Computed values

With GGA-PBEsol, we obtain for Cs2KPb2Cl8 in P-1 (remark: doubtful: the average over energy may be far from the value at the Fermi level itself, and can even change the other way) a mean density of states in a window of roughly ±0.4 eV centred on EF of 0.305 states/eV per atom.
Calculations on V₆MnCo in #65 (+1.5% biaxial (010) strain at constant perpendicular cell length) with r²SCAN+rVV10 yield a mean density of states in a window of roughly ±0.4 eV centred on EF of 0.889 states/eV per atom, a strain energy per atom of 8.960 meV per atom and an average in-plane stress (tensile positive) of 7.574 GPa.
With GGA-PBEsol, we obtain for CoFe7B4 in Amm2 (at 3 GPa) a mean density of states in a window of roughly ±0.4 eV centred on EF of 0.877 states/eV per atom, a spin polarization near EF of -7.94 % and a maximum atom-resolved spin moment of 1.804 Bohr magnetons.
With BEEF-vdW, we obtain for Cr3WTi2C6 in C2/m (-4.5% uniaxial strain along [010], other dimensions held) a mean density of states in a window of roughly ±0.4 eV centred on EF of 0.572 states/eV per atom, a spin polarization near EF of 32.32 % and a maximum atom-resolved spin moment of 1.457 Bohr magnetons.
Calculations on TaSn₂PtS₈ in #10 (+1% biaxial (001) strain at constant perpendicular cell length) with SCAN+rVV10 (remark: doubtful: the average over energy may be far from the value at the Fermi level itself, and can even change the other way) yield a mean density of states in a window of roughly ±0.4 eV centred on EF of 0.233 states/eV per atom.
With r²SCAN, we obtain for Zr4NiIn in P4/mcc (at 6 GPa) a mean density of states in a window of roughly ±0.4 eV centred on EF of 1.214 states/eV per atom.
Calculations on ZrV₄Se₁₀ in #164 with rVV10 yield a mean density of states in a window of roughly ±0.4 eV centred on EF of 0.703 states/eV per atom, a spin polarization near EF of 64.00 % and a maximum atom-resolved spin moment of 1.213 Bohr magnetons.
Calculations on TaV2Nb2Si10 in I4/mmm (at 5 GPa) with r²SCAN yield a mean density of states in a window of roughly ±0.4 eV centred on EF of 0.335 states/eV per atom.
With OFR2, we obtain for CaPt3CuB in P6/mmm a mean density of states in a window of roughly ±0.4 eV centred on EF of 0.265 states/eV per atom.
Calculations on Y2Cu3Al in R-3m with optPBE-vdW yield a mean density of states in a window of roughly ±0.4 eV centred on EF of 0.658 states/eV per atom.
With MS0, we obtain for Nb4Pt2In5 in P2/m a mean density of states in a window of roughly ±0.4 eV centred on EF of 0.513 states/eV per atom.
With N12, we obtain for AuSbAs in #198 (at 1 GPa) a mean density of states in a window of roughly ±0.4 eV centred on EF of 0.397 states/eV per atom.
With rev-vdW-DF2, we obtain for Sc₃RhGaAl₂SnGe in #46 a mean density of states in a window of roughly ±0.4 eV centred on EF of 0.360 states/eV per atom.
Calculations on ZrNbW₄Cr₂N₄ in #107 with OFR2 yield a mean density of states in a window of roughly ±0.4 eV centred on EF of 0.359 states/eV per atom.
With r²SCAN+SOC, we obtain for Cu₃Ta₁₃ in #38 a mean density of states in a window of roughly ±0.4 eV centred on EF of 0.891 states/eV per atom.
With r²SCAN, we obtain for CrPd₈ in #139 (antiferromagnetic order between adjacent (001) planes) a mean density of states in a window of roughly ±0.4 eV centred on EF of 1.259 states/eV per atom and a maximum atom-resolved spin moment of 3.176 Bohr magnetons.
With r²SCAN, we obtain for Hf₆SiAs₂ in #143 a mean density of states in a window of roughly ±0.4 eV centred on EF of 0.401 states/eV per atom.
With r²SCAN, we obtain for Co3RuNi4Si4 in P-1 (remark: doubtful: the cells may be in different spin or electronic states, so their differences needn't come from the stated change) a mean density of states in a window of roughly ±0.4 eV centred on EF of 0.764 states/eV per atom.
Calculations on Ir₂Rh₄Al₃Sn₃ in #47 with HSE03+SOC yield a mean density of states in a window of roughly ±0.4 eV centred on EF of 0.304 states/eV per atom.
With HSE12, we obtain for Ba₅SrLa₂Cd₈ in #139 (same cell size and shape as Ba₅SrLa₂In₈) a mean density of states in a window of roughly ±0.4 eV centred on EF of 0.702 states/eV per atom.
With r²SCAN, we obtain for Fe₃In₂B₂ in #65 (antiferromagnetic order between adjacent (001) planes) a mean density of states in a window of roughly ±0.4 eV centred on EF of 0.453 states/eV per atom and a maximum atom-resolved spin moment of 2.409 Bohr magnetons.
With TASK, we obtain for Ru2TaVO8 in Imm2 a mean density of states in a window of roughly ±0.4 eV centred on EF of 0.422 states/eV per atom.
With vdW-DF-cx, we obtain for Ir₃NiSi₂ in #69 a mean density of states in a window of roughly ±0.4 eV centred on EF of 0.661 states/eV per atom.
With GGA-PBEsol, we obtain for Fe3B in Pnma (+2% biaxial strain in the (010) plane) a mean density of states in a window of roughly ±0.4 eV centred on EF of 0.952 states/eV per atom, a spin polarization near EF of -1.70 %, a maximum atom-resolved spin moment of 2.173 Bohr magnetons, a strain energy per atom of 7.406 meV per atom and an average in-plane stress (tensile positive) of 5.594 GPa.
With r²SCAN+rVV10, we obtain for Mn2Pd3Ag4Au2 in C2/m (spins alternating (001) planes) a mean density of states in a window of roughly ±0.4 eV centred on EF of 0.351 states/eV per atom and a maximum atom-resolved spin moment of 4.392 Bohr magnetons.
With GGA-PBEsol, we obtain for InGa₆As₅Bi₂ in #44 (biaxially strained by +1.5% in the (001) plane) a mean density of states in a window of roughly ±0.4 eV centred on EF of 0.096 states/eV per atom, a strain energy per atom of 2.598 meV per atom and an average in-plane stress (tensile positive) of 1.135 GPa.
Calculations on tungsten mononitride in #186 (biaxially strained by +1.6% in the (0001) plane) with DFT-LDA yield a mean density of states in a window of roughly ±0.4 eV centred on EF of 0.369 states/eV per atom.
Calculations on CoPd2Ni3GeSi5 in Pmm2 with r²SCAN yield a mean density of states in a window of roughly ±0.4 eV centred on EF of 0.283 states/eV per atom.
With rMS-RPBEl, we obtain for hexagonal URe₂ ([0001] axis strained by +3%, remaining dimensions unchanged) a mean density of states in a window of roughly ±0.4 eV centred on EF of 1.770 states/eV per atom.
Calculations on Mg₄Pd₃Cu in #47 with r²SCAN yield a mean density of states in a window of roughly ±0.4 eV centred on EF of 0.338 states/eV per atom and a ΔE vs. I4/mmm order of -0.812 meV per atom.
Calculations on Pt₃Ni₂CuAl₆ in #65 (biaxially strained by -2.25% in the (001) plane) with LAK yield a mean density of states in a window of roughly ±0.4 eV centred on EF of 0.357 states/eV per atom.
Calculations on 4Hb-tantalum diselenide in #194 (-0.8% axial strain in the [112̄0] direction) with rev-vdW-DF2 yield a mean density of states in a window of roughly ±0.4 eV centred on EF of 0.550 states/eV per atom, a strain energy per atom of 0.517 meV per atom and a σ_uniaxial (tensile > 0) of -1.062 GPa.